1. monoclinic MoSeTe (Pm), Br(Se) defect (site 1 of 4), 1 out of 8: r²SCAN+D3(BJ) density of states within about 0.4 eV of the Fermi level 0.291 states/eV per atom
2. RbBi2 (Fd-3m), Cd substituting for Bi, 25% Cd: revTPSS (remark: doubtful) density of states within about 0.4 eV of the Fermi level 0.492 states/eV per atom